Calculated properties

formula & case & method & remark & result \\
\hline
amorphous Ga-Zn oxide (Ga:Zn = 1:5) & defect-free & HSE06 on r²SCAN geometries & such values missed their lab check; a learned potential made the glass & site- and sample-averaged magnitude of the quadrupolar coupling C_Q for ¹⁷O (7 quenched samples) 3.12 MHz; mean absolute ¹⁷O quadrupolar coupling constant C_Q (minimum of 7 quenched samples) 2.96 MHz; average absolute oxygen-17 quadrupole coupling constant C_Q (largest of 7 quenched samples) 3.20 MHz; 1σ of the mean absolute ¹⁷O C_Q over 7 quenched samples 0.09 MHz; mean size of the quadrupole coupling C_Q of ⁶⁷Zn, mean over 7 quenched samples 22.8 MHz; mean size of the quadrupole coupling C_Q of ⁶⁷Zn, lowest of 7 quenched samples 21.7 MHz \\
amorphous In-Zn oxide (In:Zn = 5:1) & 102 O atoms, defect-free, quenched sample 3 & r²SCAN with semicore states & such values missed their lab check; a learned potential made the glass & average magnitude of the ¹⁷O quadrupole coupling constant C_Q over all O atoms 2.85 MHz; mean abs(C_Q) of ¹⁷O (27 sites, O–metal CN = 3) 4.28 MHz; mean abs(C_Q) of ¹⁷O (73 sites, O–metal CN = 4) 2.33 MHz \\